Within HSE, cubic titanium carbide (+1.5% [001] uniaxial strain, lateral dimensions fixed) (remark: without LO-TO splitting) is found to have a highest phonon wavenumber at q = 0 (without LO–TO splitting) of 526 cm-1.

Within HSE, Heusler GaRu2V is found to have a V/N of 13.2 Å^3/atom.

Within HSE, Ti3Ag4 [I4/mmm] is found to have a V/N of 17.0 Å^3/atom.

SnScTe3 [P-31m, trigonal] was studied in HSE06+D3(BJ), where its V/N equals 31.1 Å^3/atom.

Within HSE, Ca4NPTe [Cmcm] is found to have a computed bandgap of 1.54 eV.

RuSc2PbO6 [R3, rhombohedral] was studied in GGA-PBEsol, where its near-Fermi-level density of states (DOS, window half-width ≈ 0.2 eV) equals 0.477 states/eV per atom, its spin polarisation of the electronic states near the Fermi level equals -98.10 % and its highest spin moment of any atom equals 1.156 μB.

AlNi2Pd [P4/mmm, tetragonal] (uniaxial strain ∥ [001]: -1.5%) was studied in LDA, where its near-Fermi-level density of states (DOS, window half-width ≈ 0.2 eV) equals 1.052 states/eV per atom, its average v_F equals 2.418 10⁵ m/s, its spin polarisation of the electronic states near the Fermi level equals -19.66 % and its highest spin moment of any atom equals 0.202 μB.

Mn2YGe2 [I4/mmm, tetragonal] was studied in LDA, where its magnetic moment per atom equals 0.70 μ_B/atom.